Within hybrid DFT (HSE06), the (110) MgHfZrPd surface (space group P4mm, #99) (slab thickness = 6.9 Å) (remark: doubtful: it includes the strain energy of another functional's geometry) is found to have a surface energy per unit area of 1.66 J m-2.
The (100) surface of TbNi2P2 (space group I4/mmm) (3.8 Å film) was studied in SevenNet-0 (machine-learned potential), where its surface energy per unit area equals 1.33 J m-2.
Within DFT (PBEsol), the (100) Hf5TiN5 surface (space group C2/m, #12) (slab thickness = 14.1 Å) is found to have a surface energy per unit area of 3.15 J m-2.
Within DFT (PBEsol), the (001) Fe2Ir surface (space group Cmcm, #63) (slab thickness = 4.0 Å) (remark: not the ground state) is found to have a surface energy per unit area of 2.77 J m-2.
Within DFT (PBEsol), the (010) Be2ZnSe3 surface (space group Cc, #9) (slab thickness = 16.9 Å) is found to have a surface energy per unit area of 0.52 J m-2.
the (100) ZrTaAg surface (space group P4/nmm, #129) (slab thickness = 6.8 Å) was studied in PET-OMat-S (machine-learned potential), where its surface energy per unit area equals 1.78 J m-2.
the (110) AlBiS2 surface (space group P2/c, #13) (slab thickness = 9.6 Å) was studied in hybrid DFT (HSE06) (remark: doubtful: it includes the strain energy of another functional's geometry), where its surface energy per unit area equals 0.48 J m-2.
the (100) Zr2PtSi2 surface (space group P4/mbm, #127) (slab thickness = 6.3 Å) was studied in DFT (PBEsol), where its surface energy per unit area equals 2.11 J m-2.